First-principles data

Task: estimate the r2SCAN result for the Al₃TiN₄ (100) surface (Pm-3m, no. 221).
Answer: surface energy γ 1.48 J m-2

Task: estimate the r2SCAN result for the Hf₆ZrTi (21-31) surface (P-6m2, no. 187).
Answer: surface energy γ 2.05 J m-2

Q: What does r²SCAN+U give for the LuY₇Cr₈Te₈O₄₈ (101) surface (P-1, no. 2) (remark: may be polar)?
A: The surface energy γ is 1.35 J m-2.

Q: What does r2SCAN give for the ScNiCu (211) surface (Imma, no. 74) (spin-restricted)?
A: The surface energy γ is 1.72 J m-2.

Q: What does optB86b-vdW give for the (10-1) surface of TiTe3 (P21/m)?
A: The surface energy γ is 0.30 J m-2.

Task: estimate the r2SCAN result for the Y₂NiRh₄B₄ (133) surface (Fmmm, no. 69) (spin-restricted).
Answer: surface energy γ 1.90 J m-2

Q: What does r2SCAN give for the (10-10) surface of Zr8Ga4CN3 (P-3m1)?
A: The surface energy γ is 1.62 J m-2.

Task: estimate the r²SCAN+rVV10 result for the NaYbS₂ (10-17) surface (R-3m, no. 166).
Answer: surface energy γ 0.68 J m-2

Task: estimate the r²SCAN+U result for the (101) surface of SrMg24Zn4Ni3O32 (I4/mmm).
Answer: surface energy γ 1.41 J m-2

Q: What does r2SCAN give for the Ge-II (100) surface?
A: The surface energy γ is 0.55 J m-2.
In experiments on Ge (Fd-3m), the surface energy is 1.06 J/m² ({111} implied).

Task: estimate the PBEsol result for the Ti₃Ir₃Al₂ (11-20) surface (R3m, no. 160).
Answer: surface energy γ 2.21 J m-2

Task: estimate the r2SCAN result for the Tl₂₄MgHg₇Br₄₀ (110) surface (I-4m2, no. 119).
Answer: surface energy γ 0.13 J m-2

Task: estimate the r2SCAN result for the Sc₃CuAl₃Si₂ (21-31) surface (P-62m, no. 189).
Answer: surface energy γ 1.48 J m-2

Q: What does r2SCAN give for the (11-23) surface of Au6Zn8Sn (R-3)?
A: The surface energy γ is 0.58 J m-2.

Task: estimate the r2SCAN result for the MnAu₄ (110) surface (I4/m, no. 87).
Answer: surface energy γ 1.20 J m-2

Task: estimate the r²SCAN+D4 result for the La₄Ir₂Te (0001) surface (R-3m, no. 166).
Answer: surface energy γ 0.35 J m-2

Q: What does r2SCAN give for the Nd₃P₂Te (10-13) surface (P-3m1, no. 164)?
A: The surface energy γ is 0.79 J m-2.

Q: What does r2SCAN give for the FeB-type LaSi (010) surface (Pnma, no. 62)?
A: The surface energy γ is 0.86 J m-2.

Q: What does r2SCAN give for the Ca₈HfTi₇O₂₄ (211) surface (I4/m, no. 87)?
A: The surface energy γ is 1.22 J m-2.

Task: estimate the r²SCAN+rVV10 result for the defect chalcopyrite HgGa₂Te₄ (110) surface (remark: may be polar).
Answer: surface energy γ 0.50 J m-2

Q: What does r2SCAN give for the (10-1) surface of Cs12RhIr3F28 (Immm)?
A: The surface energy γ is 0.22 J m-2.

Q: What does r2SCAN give for the TaAlGe (111) surface (Fdd2, no. 43)?
A: The surface energy γ is 1.84 J m-2.

Task: estimate the r²SCAN+rVV10 result for the (10-10) surface of Sc2BiSe (P-6m2).
Answer: surface energy γ 0.93 J m-2

Q: What does LDA give for the SrCa₅O₆ (10-1) surface (C2/m, no. 12)?
A: The surface energy γ is 0.80 J m-2.

Task: estimate the r2SCAN result for the (011) surface of LiLa2RuO6 (P21/c) (remark: may be polar).
Answer: surface energy γ 1.12 J m-2

Q: What does r2SCAN give for the Lu₂Hf₂O₇ pyrochlore (110) surface?
A: The surface energy γ is 1.27 J m-2.

Q: What does r2SCAN give for the InSn₄Bi (10-1) surface (C2/m, no. 12) (remark: perhaps lowered by a distortion)?
A: The surface energy γ is 0.23 J m-2.

Task: estimate the r2SCAN result for the A15 Ta₃Sn (221) surface.
Answer: surface energy γ 2.17 J m-2

Task: estimate the r²SCAN+rVV10 result for the Lu₂In (10-12) surface (P6₃/mmc, no. 194).
Answer: surface energy γ 1.39 J m-2

Q: What does r2SCAN give for the Zn₁₆PbSi₁₆Sb₃₁ (11-1) surface (C2, no. 5)?
A: The surface energy γ is 0.62 J m-2.

Task: estimate the r2SCAN result for the CeRu₃B₂ (11-20) surface (P6/mmm, no. 191).
Answer: surface energy γ 2.28 J m-2

Q: What does r2SCAN give for the Zr₆PtBi₂ (11-21) surface (P-62m, no. 189)?
A: The surface energy γ is 1.49 J m-2.